DFT results

When PtPd2Au [P4/mmm] (on the lattice of PtPd2Cu) is calculated with GGA-PBEsol, the density of electronic states g(E) within roughly 0.2 eV on either side of the Fermi level is 1.137 states/eV per atom, the mean carrier speed at the Fermi energy is 3.661 10⁵ m/s, the direction-averaged Drude plasma frequency is 7.493 eV, the ab-plane unscreened plasma frequency is 7.583 eV, the c-axis Drude plasma frequency is 7.309 eV and the direction-averaged ρλ is 5.355 10⁻¹⁶ Ω m².
We ran MN15-L on CsNa2BiBr6 [R3] (+1.2% biaxial strain in the (0001) plane) and found that its theoretical smallest direct gap is 4.102 eV.